DFT results

When RuSrO3 in P21/m is calculated with SCAN+rVV10 (remark: doubtful), the conduction-band effective mass is 2.71 m0. When C6H6S6 in P21/c is calculated with rVV10, the conduction-band effective mass is 1.43 m0. We ran TASK on Cd5HgS2Te4 in P3m1 and found that its conduction-band effective mass is 0.15 m0. We ran AM05+U on MgPb4S2Se3 in R-3m and found that its conduction-band effective mass is 0.23 m0. We ran mTASK on SnSrTeO6 in P312 and found that its conduction-band effective mass is 0.60 m0. When SiC in P3m1 (-1% uniaxial strain along [1-100]) is calculated with GFN1-xTB (tight binding), the conduction-band effective mass is 0.61 m0. Experimentally, unstrained SiC (α, P63mc) has an electron mass of 0.6 m_e (averaged effective mass). We ran r2SCAN meta-GGA on CdAgSbS4 in P1 and found that its conduction-band effective mass is 0.40 m0. When Rb2MnBr4 in Fmmm (+2% uniaxial strain along [001], other dimensions held) is calculated with r2SCAN meta-GGA (remark: doubtful), the conduction-band effective mass is 4.49 m0. When MoPb3O6 in C2/m is calculated with DFT (PBEsol), the conduction-band effective mass is 0.59 m0. When AlInO3 in R3c (-1% biaxial strain in the (0001) plane) is calculated with SCAN+rVV10, the conduction-band effective mass is 0.32 m0. We ran rev-vdW-DF2 on PF3 in Ama2 (+1.5% biaxial strain in the (100) plane) and found that its conduction-band effective mass is 2.13 m0. When HfBaSb2O8 in C2/m (-0.75% biaxial strain in the (001) plane) is calculated with DFT (PBEsol), the conduction-band effective mass is 0.45 m0. We ran HSE06 hybrid DFT on AgCaTeF in P4/nmm (+1% uniaxial strain along [001], other dimensions held) and found that its conduction-band effective mass is 0.24 m0. When CF4 phase II (at 8 GPa) is calculated with HSE06+D3, the conduction-band effective mass is 0.63 m0. When NbZnAgO4 in I-4 (-1.5% biaxial strain in the (001) plane) is calculated with r2SCAN meta-GGA, the conduction-band effective mass is 0.61 m0. When Al4GaB3As8 in Cm is calculated with DFT-LDA, the conduction-band effective mass is 0.14 m0.